Relaxed structures from a DFT study of an O vacancy near the interface of HfO2 on GaN(0001)

They can include metastable forms and reference structures, such as a clean host or a free molecule. Learned potentials proposed many of the starting structures, and made any amorphous part.

A periodic cell (Ga150H8Hf72N150O145), relaxed in HSE06:
525
Lattice="11.037 11.47 0 -11.92 11.47 0 0.3635 -0.1144 23.3649" pbc="T T T"
N -2.525 2.589 0.089
N 2.565 3.981 0.124
N -6.589 6.388 0.121
N -1.227 7.872 0.102
N 1.033 10.245 0.134
N -10.487 10.254 0.111
N -5.195 11.891 0.087
N 6.252 11.885 0.084
N -2.953 14.082 0.125
N -6.141 14.867 0.093
N 5.334 14.851 0.085
N 2.129 15.441 0.121
N 1.385 18.497 0.13
N -1.699 19.352 0.099
N 0.562 1.581 0.191
N -0.495 4.721 0.152
N 4.893 6.436 0.173
N 1.815 7.017 0.172
N -4.483 8.636 0.204
N 6.907 8.663 0.206
N -7.314 9.347 0.217
N 0.133 13.055 0.207
N -0.942 16.194 0.165
N -3.468 5.635 0.271
N -2.136 10.926 0.332
N 9.316 10.924 0.322
N -3.927 17.127 0.289
N -8.245 12.448 0.39
N 3.223 12.422 0.392
Ga 4.377 4.585 0.717
Ga 0.55 8.43 0.717
Ga -2.663 9.078 0.719
Ga 3.929 16.046 0.721
Ga 0.102 19.899 0.698
Ga -3.141 20.561 0.716
Ga -0.741 2.906 0.829
Ga -3.93 3.788 0.777
Ga 1.257 5.252 0.819
Ga -1.644 6.107 0.824
Ga -5.642 10.076 0.843
Ga 5.735 10.091 0.826
Ga -8.679 10.596 0.772
Ga -3.429 12.321 0.791
Ga 8.029 12.306 0.789
Ga -1.177 14.384 0.847
Ga -4.373 15.265 0.789
Ga 0.821 16.734 0.798
Ga -2.093 17.578 0.829
Ga -4.85 6.862 0.944
Ga 3.524 7.634 0.865
Ga 2.825 10.57 0.858
Ga -6.52 13.109 0.872
Ga 4.94 13.108 0.871
Ga -9.679 13.664 0.901
Ga 1.804 13.667 0.909
Ga 3.107 19.082 0.882
Ga 6.613 6.875 0.979
Ga -0.322 11.384 0.999
Ga -0.787 22.852 0.987
N 4.437 4.584 2.723
N 0.505 8.398 2.719
N -2.6 9.138 2.724
N 3.999 16.049 2.722
N 0.061 19.866 2.701
N -3.061 20.61 2.714
N -0.805 3.003 2.794
N -3.905 3.816 2.752
N 1.353 5.318 2.775
N -1.704 6.101 2.779
N -4.817 6.858 2.848
N 3.572 7.645 2.804
N -5.656 9.978 2.798
N 5.789 9.976 2.78
N -8.755 10.667 2.763
N 2.716 10.679 2.821
N -3.453 12.235 2.757
N 8.014 12.231 2.752
N -6.54 13.017 2.807
N 4.93 13.019 2.805
N -9.657 13.729 2.835
N 1.825 13.734 2.844
N -1.24 14.477 2.81
N -4.347 15.292 2.764
N 0.913 16.793 2.763
N -2.147 17.575 2.783
N 3.13 19.093 2.813
N 6.662 6.866 2.871
N -0.378 11.417 2.895
N -0.826 22.883 2.883
Ga -2.583 2.536 3.409
Ga 2.694 4.059 3.407
Ga -0.4 4.803 3.418
Ga -3.462 5.59 3.427
Ga 4.877 6.343 3.425
Ga 1.79 7.11 3.399
Ga -1.263 7.895 3.385
Ga -4.351 8.668 3.41
Ga 7.114 8.677 3.413
Ga -7.424 9.419 3.402
Ga 4.041 9.423 3.442
Ga -10.502 10.139 3.423
Ga -2.175 10.914 3.415
Ga 9.299 10.914 3.409
Ga -5.21 11.746 3.428
Ga 6.256 11.746 3.422
Ga -8.311 12.451 3.403
Ga 3.165 12.468 3.429
Ga -3.02 14.009 3.413
Ga -6.127 14.813 3.395
Ga 5.353 14.813 3.394
Ga 2.252 15.538 3.406
Ga -0.836 16.278 3.416
Ga -3.901 17.062 3.436
Ga 4.442 17.809 3.426
Ga 1.35 18.58 3.395
Ga -1.707 19.37 3.375
Ga 0.5 1.747 3.464
Ga 0.963 10.139 3.451
Ga 0.062 13.22 3.475
N -1.71 19.361 5.348
N 0.494 1.762 5.402
N 2.703 4.066 5.365
N -0.391 4.819 5.379
N -3.468 5.594 5.379
N 4.902 6.36 5.372
N 1.811 7.114 5.363
N -1.266 7.886 5.357
N -4.348 8.649 5.367
N 7.123 8.658 5.367
N -7.433 9.405 5.36
N 4.042 9.406 5.385
N 0.947 10.159 5.399
N -2.156 10.927 5.37
N 9.32 10.928 5.362
N -5.219 11.711 5.37
N 6.255 11.709 5.365
N -8.319 12.461 5.356
N 3.16 12.466 5.375
N 0.056 13.232 5.413
N -3.023 13.999 5.377
N 8.454 13.998 5.372
N -6.118 14.784 5.351
N 5.362 14.783 5.35
N 2.262 15.539 5.366
N -0.831 16.292 5.379
N -3.911 17.067 5.385
N 4.467 17.826 5.373
N 1.368 18.585 5.36
N 0.509 21.63 5.377
Ga 2.274 2.269 5.979
Ga -0.822 3.042 6.032
Ga 4.471 4.575 5.989
Ga 1.373 5.332 6.008
Ga -1.702 6.106 6.013
Ga -4.802 6.872 6.005
Ga 6.673 6.875 6.002
Ga 3.575 7.627 6.009
Ga 0.489 8.379 6.024
Ga -2.59 9.15 6.024
Ga 8.887 9.153 6.018
Ga -5.672 9.922 5.997
Ga 5.805 9.926 6.01
Ga -8.758 10.676 5.991
Ga 2.715 10.681 6.008
Ga -0.391 11.439 6.007
Ga 11.091 11.437 5.992
Ga -3.46 12.21 6.014
Ga 8.017 12.21 6.01
Ga -6.55 12.984 5.965
Ga 4.931 12.987 5.974
Ga 1.832 13.745 5.991
Ga -1.263 14.515 6.033
Ga -4.348 15.277 5.995
Ga 7.131 15.278 5.996
Ga 4.032 16.046 5.992
Ga 0.933 16.806 6.008
Ga -2.142 17.58 6.009
Ga 3.137 19.1 5.995
Ga 0.048 19.853 6.012
N 2.277 2.272 7.923
N 4.484 4.574 7.931
N -5.678 9.912 7.946
N -8.764 10.677 7.938
N 11.092 11.455 7.944
N -6.538 12.966 7.905
N 4.941 12.969 7.913
N 1.836 13.743 7.934
N -4.337 15.271 7.946
N 7.142 15.272 7.948
N 4.046 16.043 7.935
N -0.811 3.049 8.004
N 1.377 5.335 7.974
N -1.704 6.104 7.977
N -4.804 6.875 7.967
N 6.671 6.878 7.963
N 3.573 7.628 7.966
N 0.484 8.383 7.981
N -2.589 9.156 7.982
N 8.889 9.158 7.974
N 5.8 9.916 7.954
N 2.713 10.681 7.953
N -0.387 11.455 7.958
N -3.455 12.195 7.966
N 8.023 12.197 7.963
N -1.252 14.519 8.006
N 0.936 16.805 7.975
N -2.146 17.576 7.971
N 3.135 19.097 7.958
N 0.042 19.854 7.97
Ga 2.724 4.05 8.543
Ga -8.304 12.472 8.528
Ga 3.176 12.475 8.542
Ga -6.117 14.746 8.527
Ga 5.365 14.748 8.537
Ga 2.284 15.522 8.547
Ga 0.53 1.752 8.589
Ga -0.386 4.848 8.639
Ga -3.478 5.597 8.585
Ga 4.902 6.357 8.591
Ga 1.815 7.12 8.612
Ga -1.285 7.883 8.648
Ga -4.356 8.662 8.632
Ga 7.124 8.664 8.628
Ga -7.437 9.41 8.589
Ga 4.04 9.412 8.596
Ga 0.937 10.183 8.57
Ga -2.129 10.929 8.639
Ga 9.351 10.931 8.632
Ga -5.233 11.687 8.579
Ga 6.248 11.691 8.585
Ga 0.088 13.223 8.597
Ga -3.031 13.976 8.579
Ga 8.449 13.978 8.581
Ga -0.829 16.319 8.635
Ga -3.921 17.068 8.576
Ga 4.462 17.827 8.592
Ga 1.375 18.593 8.602
Ga -1.727 19.354 8.64
Ga 0.496 21.654 8.557
N -8.282 12.48 10.45
N 2.76 4.038 10.48
N -3.498 5.588 10.535
N -7.451 9.416 10.544
N 4.027 9.418 10.548
N 0.934 10.196 10.505
N -5.224 11.67 10.524
N 6.257 11.676 10.527
N 3.201 12.482 10.465
N -3.03 13.952 10.549
N -6.108 14.726 10.45
N 5.374 14.726 10.463
N 2.32 15.509 10.482
N -3.943 17.058 10.525
N 0.491 21.668 10.491
N 0.564 1.765 10.56
N -0.373 4.856 10.65
N 4.876 6.356 10.555
N 1.796 7.116 10.592
N -1.29 7.881 10.605
N -4.366 8.675 10.585
N 7.114 8.679 10.578
N -2.102 10.935 10.602
N 9.378 10.937 10.595
N 0.122 13.234 10.569
N 8.451 13.957 10.551
N -0.818 16.325 10.645
N 4.436 17.825 10.559
N 1.355 18.588 10.584
N -1.733 19.351 10.597
Ga -4.374 15.254 11.041
Ga 2.367 2.268 11.121
Ga -0.804 3.027 11.07
Ga 4.523 4.529 11.111
Ga 1.469 5.28 11.14
Ga -4.812 6.892 11.144
Ga 6.666 6.895 11.13
Ga 0.468 8.447 11.129
Ga -8.774 10.72 11.069
Ga 2.706 10.721 11.084
Ga -6.528 12.963 11.146
Ga 1.925 13.74 11.127
Ga -1.25 14.497 11.069
Ga 7.108 15.256 11.055
Ga 4.083 15.999 11.118
Ga 1.022 16.751 11.129
Ga 0.026 19.92 11.113
Ga 3.564 7.657 11.188
Ga 11.138 11.453 11.247
Ga -3.483 12.137 11.16
Ga 8.002 12.142 11.157
Ga 4.954 12.963 11.165
Ga 3.122 19.126 11.185
Ga -1.773 6.121 11.298
Ga -2.602 9.159 11.337
Ga 8.877 9.161 11.33
Ga -5.71 9.939 11.264
Ga 5.77 9.942 11.256
Ga -0.343 11.45 11.254
Ga -2.22 17.591 11.289
O -0.875 2.787 12.92
H -2.627 9.248 12.892
H 8.854 9.251 12.885
O -8.976 11.03 12.85
O 2.502 11.035 12.865
O -6.563 12.749 12.944
O -1.328 14.253 12.917
O -4.408 15.142 12.908
O 7.08 15.154 12.926
O -7.123 15.698 12.935
O 4.352 15.688 12.943
O 1.609 16.741 12.944
O 2.496 2.397 13.014
O 2.066 5.272 12.954
O -5.07 6.88 12.986
O 6.409 6.897 12.969
O 0.641 8.617 13.003
O 4.929 12.741 12.968
O 2.053 13.872 13.021
O 0.197 20.096 12.985
O 0.336 0.091 13.116
O -2.19 6.237 13.075
O 3.395 7.87 13.072
O -5.832 9.913 13.125
O 5.638 9.93 13.113
O -0.109 11.552 13.125
O -3.617 12.071 13.082
O 7.871 12.086 13.075
O -2.654 17.699 13.062
O 2.954 19.327 13.07
Hf 1.551 7.043 13.911
Hf -3.114 13.931 13.891
Hf 8.38 13.94 13.901
Hf 1.097 18.519 13.892
Hf 0.707 1.938 13.988
Hf 0.25 13.403 13.986
Hf -5.048 5.09 14.093
Hf -5.477 16.569 14.067
Hf -6.333 8.033 14.176
Hf 5.149 8.04 14.165
Hf -7.996 12.29 14.157
Hf 3.474 12.299 14.171
Hf 3.36 4.349 14.343
Hf -10.245 10.208 14.319
Hf 1.232 10.204 14.334
Hf 2.891 15.81 14.329
O 4.708 6.042 14.598
Hf -4.586 11.075 14.619
Hf 6.872 11.1 14.593
O 4.26 17.493 14.614
O -0.017 5.986 14.708
O -0.475 17.462 14.688
Hf -2.029 6.181 15.012
O -4.65 8.994 14.973
O 6.819 9.022 14.952
O -2.946 15.558 15.039
Hf -2.49 17.649 15
O -2.475 4.086 15.061
O -8.384 10.44 15.144
O -10.03 12.267 15.13
O 1.435 12.281 15.145
O 1.497 3.413 15.216
O 3.081 10.462 15.169
O 1.033 14.886 15.207
O -1.014 1.836 15.369
O -1.457 13.306 15.361
O -7.933 13.996 15.443
O 3.528 14.008 15.448
O 1.973 17.385 15.43
O 2.434 5.908 15.453
O 1.47 8.287 15.488
O -6.342 11.847 15.523
O 5.125 11.855 15.549
O -4.169 13.165 15.496
O 7.294 13.166 15.484
O -4.488 17.756 15.529
O 1 19.759 15.472
O -4.03 6.276 15.556
O -5.903 15.556 15.747
O -0.134 10.165 15.808
O 8.541 10.746 15.848
O 5.594 15.554 15.789
O -0.597 21.637 15.78
O -2.919 10.726 15.861
O -7.188 8.363 16.098
O 4.312 8.395 16.098
O -1.767 7.938 16.22
O -2.224 19.415 16.203
Hf 0.254 16.427 16.333
Hf 0.722 4.957 16.354
Hf -3.612 8.855 16.647
Hf 7.849 8.876 16.62
Hf 10.277 11.648 16.671
Hf -1.196 11.65 16.675
Hf -5.925 13.688 16.692
Hf 5.582 13.685 16.704
Hf -7.268 10.378 16.832
O -1.932 16.725 16.836
Hf -2.08 3.137 16.908
O -1.487 5.261 16.865
Hf 4.194 10.395 16.86
Hf -2.557 14.606 16.887
Hf 3.013 7.169 17.011
Hf -9.369 13.679 17.042
Hf 2.094 13.69 17.047
Hf 2.557 18.583 17.013
O 6.237 10.147 17.142
O -5.229 10.151 17.122
Hf -0.431 20.061 17.136
Hf 0.04 8.595 17.186
O 4.615 5.83 17.301
O 4.23 17.328 17.325
O 2.41 4.314 17.419
Hf -4.779 5.443 17.416
O 1.99 15.823 17.37
Hf -5.288 16.91 17.39
O 0.844 1.217 17.518
O 0.748 6.601 17.536
O 0.403 12.695 17.544
O 0.272 18.07 17.521
O -4.394 14.904 17.552
O 7.121 14.9 17.574
O -0.094 3.627 17.653
O -8.35 11.965 17.657
O 3.107 11.99 17.701
O -0.551 15.11 17.654
O 6.969 7.475 17.841
O -4.523 7.476 17.878
O 2.074 8.904 17.887
O 1.616 20.346 17.859
O -2.109 12.912 18.027
O 9.391 12.898 18.047
O -7.478 14.312 18.091
O 3.988 14.287 18.098
O -0.835 10.198 18.191
O -1.237 21.668 18.194
O -5.826 12.359 18.322
O 5.678 12.378 18.348
O 8.248 9.583 18.626
O -3.269 9.562 18.663
O -7.055 9.794 18.816
Hf 3.402 16.186 18.801
O -3.5 17.196 18.801
Hf 3.748 4.782 18.88
Hf -1.081 5.591 18.871
O -3.051 5.758 18.864
O 4.422 9.896 18.859
Hf -1.533 17.034 18.859
O 3.241 6.844 19.076
O -1.095 7.623 19.134
O 2.639 18.178 19.081
O -1.6 19.076 19.128
Hf 0.104 2.245 19.191
Hf -5.11 10.543 19.151
Hf 6.405 10.547 19.154
Hf -0.387 13.718 19.201
O -6.077 16.308 19.21
O 5.441 16.291 19.241
O 2.254 2.482 19.299
O 1.696 14.18 19.333
Hf -7.621 12.636 19.568
Hf 3.895 12.56 19.619
Hf -3.894 19.045 19.606
O -1.398 3.67 19.658
Hf -3.543 7.584 19.696
Hf -8.633 8.933 19.71
O -1.845 15.158 19.669
Hf 2.926 8.914 19.792
Hf 9.668 10.484 19.943
Hf -1.82 10.451 19.952
O 1.844 4.986 20.317
O 6.497 8.836 20.322
O -9.153 10.729 20.323
O -0.523 12.022 20.327
O -0.108 0.609 20.381
O -5.035 8.884 20.415
O 2.352 10.737 20.352
O -3.557 11.593 20.418
O 7.925 11.619 20.421
O -6.216 11.497 20.709
O 5.298 11.498 20.745
O -6.347 13.933 20.658
O 5.115 13.947 20.696
O 1.342 7.754 20.813
O 0.935 16.568 20.752
O 0.89 19.342 20.82
O -2.428 8.732 21.008
O 3.478 16.167 20.955
O -2.878 20.23 21.003
O 4.101 4.706 21.093
O -1.259 5.836 21.078
O -7.489 7.94 21.137
Hf -5.711 15.815 21.079
Hf 5.73 15.859 21.147
O -1.831 17.341 21.082
O -4.93 17.851 21.122
O -4.573 6.445 21.184
O -0.267 9.839 21.228
O -0.732 21.331 21.213
O 0.318 2.97 21.265
Hf -0.615 7.82 21.298
O -0.225 14.303 21.307
O -3.947 14.776 21.284
O 7.5 14.865 21.281
Hf -1.096 19.291 21.301
Hf 2.275 3.333 21.425
N 3.994 8.05 21.383
O -8.921 12.929 21.391
O 2.531 12.943 21.354
Hf 1.718 14.804 21.433
Hf 2.194 17.907 21.408
Hf 2.765 6.48 21.483
Hf -4.83 12.747 21.474
Hf 6.658 12.794 21.483
Hf -10.468 11.412 21.621
Hf 1.016 11.412 21.615
Hf -1.456 3.889 21.676
Hf -1.911 15.361 21.694
Hf 5.91 7.867 21.927
Hf -5.694 8.011 22.051
H -3.221 5.752 22.646
H -1.67 10.822 22.688
H 9.786 10.818 22.679
H -7.94 12.435 22.737
H 3.522 12.394 22.738
H -3.66 17.232 22.66
